Computed values

[rev-vdW-DF2] BiSb3Se4Te2 in Cm, sheet, 1 layer: formation energy = -0.2 eV per atom
[PET-OMAD-S (machine-learned potential)] AgAu2PdSn16 in P2: formation energy = -0.1 eV per atom
[DFT-PBEsol] Ba6BiK3O3Sb2 in C2/m: formation energy = -1.5 eV per atom
[r²SCAN-L] SeSnTeZn in P63mc (remark: doubtful: it includes the strain energy of another functional's geometry): formation energy = -0.4 eV per atom
[SevenNet-l3i5 (machine-learned potential)] HfSc4Y in Amm2: formation energy = 0.0 eV per atom
[r²SCAN-L] BaNiO4Sr in Cmcm (remark: doubtful: it includes the strain energy of another functional's geometry): formation energy = -2.1 eV per atom
[MACE-MPA-0 (machine-learned potential)] BaSSeZn in P2/m: formation energy = -1.3 eV per atom
[r²SCAN+rVV10] LaO6PtSb in P312 (remark: doubtful: it includes the strain energy of another functional's geometry): formation energy = -2.0 eV per atom
[DFT-HSE06] CuIn3La3Rh2 in P-62m (remark: doubtful: it includes the strain energy of another functional's geometry): formation energy = -0.8 eV per atom
[rev-vdW-DF2] In3GaSe4 in P3m1: formation energy = -0.5 eV per atom
[DFT-r2SCAN] Bi2CaO4 in C2/m: formation energy = -1.8 eV per atom
[DFT-r2SCAN] S6Se2Sn3Ta in Pm (remark: doubtful: it includes the strain energy of another functional's geometry): formation energy = -0.6 eV per atom